First-principles data

formula & case & theory & fraction of the band's vibrational character from the assigned motion [%] \\
\hline
Ru(0001) (clean) & band of the wag of CH2 bonded to C and three Ru (one mode per cell) at the reacting site before the step Et* → CH2=CH2* + H* (earlier: Et is adsorbed alone), 1.0 nm² supercell & r²SCAN+rVV10 & 71 \\